{"compound": "AgHg₅Cu", "space_group": "I4mm", "method": "r²SCAN", "density of electronic states g(E) within roughly 0.2 eV on either side of the Fermi level [states/eV per atom]": 0.319}
{"compound": "Ba₂IrPtO₆", "space_group": "Fm-3m", "method": "LDA+U", "density of electronic states g(E) within roughly 0.2 eV on either side of the Fermi level [states/eV per atom]": 1.109}
{"compound": "Hf₆CrSn₂", "space_group": "P-62m", "system": "(10-10) plane strained biaxially by +1.2%", "method": "r²SCAN", "density of electronic states g(E) within roughly 0.2 eV on either side of the Fermi level [states/eV per atom]": 0.755, "elastic strain energy [meV per atom]": -0.200, "⟨σ∥⟩ (tension positive) [GPa]": 1.039}
{"compound": "Sn3S2Te4", "space_group": "P3m1", "system": "+3% uniaxial strain along [11-20]", "method": "HSE06+D3(BJ)", "density of electronic states g(E) within roughly 0.2 eV on either side of the Fermi level [states/eV per atom]": 0.173}
{"compound": "Ir2NiCuAl6", "space_group": "Amm2", "method": "mBEEF", "density of electronic states g(E) within roughly 0.2 eV on either side of the Fermi level [states/eV per atom]": 0.322}
{"compound": "VMn₂Si", "space_group": "P4/mmm", "system": "(001) plane strained biaxially by +1.5%", "method": "WC", "density of electronic states g(E) within roughly 0.2 eV on either side of the Fermi level [states/eV per atom]": 0.782, "mean carrier speed at the Fermi energy [10⁵ m/s]": 2.414, "electron spin polarization in an energy window around EF [%]": -58.11, "maximum spin magnetic moment on a single atom [μ_B]": 0.569, "MAE (positive for easy axis) [meV per atom]": -0.001, "MAE per unit volume (positive for easy-axis anisotropy) [MJ/m³]": -0.020}
{"compound": "Zr₈MnNi", "space_group": "C2/m", "system": "uniaxial [010] strain of -1.5%", "method": "LDA", "density of electronic states g(E) within roughly 0.2 eV on either side of the Fermi level [states/eV per atom]": 1.221}
{"compound": "Nb₅Ir", "space_group": "Cmmm", "system": "at 4 GPa", "method": "MGGAC", "density of electronic states g(E) within roughly 0.2 eV on either side of the Fermi level [states/eV per atom]": 0.545}
{"compound": "CaIrGeSn", "space_group": "Cmc21", "system": "at 2 GPa", "method": "r2SCAN+SOC", "density of electronic states g(E) within roughly 0.2 eV on either side of the Fermi level [states/eV per atom]": 0.346}
{"compound": "TiTa7", "space_group": "P4/mmm", "system": "+1% uniaxial strain along [001]", "method": "GGA-PBEsol", "density of electronic states g(E) within roughly 0.2 eV on either side of the Fermi level [states/eV per atom]": 1.546, "elastic strain energy [meV per atom]": 0.815, "longitudinal stress in uniaxial tension (+) or compression (−) [GPa]": 1.267}
{"compound": "Ni3In2Te2", "space_group": "C2/m", "system": "+0.5% biaxial strain in the (100) plane", "method": "GGA-PBEsol", "density of electronic states g(E) within roughly 0.2 eV on either side of the Fermi level [states/eV per atom]": 0.483, "elastic strain energy [meV per atom]": 0.331, "⟨σ∥⟩ (tension positive) [GPa]": 0.584}
{"compound": "HoMg2", "space_group": "Fd-3m", "method": "WC", "density of electronic states g(E) within roughly 0.2 eV on either side of the Fermi level [states/eV per atom]": 6.353, "electron spin polarization in an energy window around EF [%]": -88.89, "maximum spin magnetic moment on a single atom [μ_B]": 3.481}
{"compound": "Cu₄Sn₂BiSb", "space_group": "F222", "method": "r²SCAN", "density of electronic states g(E) within roughly 0.2 eV on either side of the Fermi level [states/eV per atom]": 0.420}
{"compound": "ZnSe", "space_group": "P63/mmc", "method": "PBEsol+SOC", "density of electronic states g(E) within roughly 0.2 eV on either side of the Fermi level [states/eV per atom]": 0.160, "mean carrier speed at the Fermi energy [10⁵ m/s]": 3.267}
{"compound": "LaAu₄Ag", "space_group": "F-43m", "method": "OFR2", "density of electronic states g(E) within roughly 0.2 eV on either side of the Fermi level [states/eV per atom]": 0.534}
{"compound": "Sb₂B₂P₃As", "space_group": "P3m1", "method": "r²SCAN", "density of electronic states g(E) within roughly 0.2 eV on either side of the Fermi level [states/eV per atom]": 0.225}